DFT results

a Si dangling bond (backed by two O and one Si) near the interface of SiO2 on Si(111) (1.4 Å into the amorphous SiO2 from interface 1, total charge 0, reaction: Si-H → H in one of that atom's back bonds) was studied in HISS + transition-state theory with a kT/h prefactor (remark: one path at one site in one model; the bonds that change differ from those named; a lower spin state wasn't relaxed; the same calculation in HSE06 missed its lab check), where its base-10 logarithm of the zero-point-corrected forward rate in s⁻¹ at 125 °C equals -23.9, its base-10 logarithm of the zero-point-corrected forward rate in s⁻¹ at 400 °C equals -8.6, its log10 of the backward rate constant in s⁻¹, including ZPE correction, at 125 °C equals 2.6 and its log10 of the backward rate constant in s⁻¹, including ZPE correction, at 400 °C equals 7.0.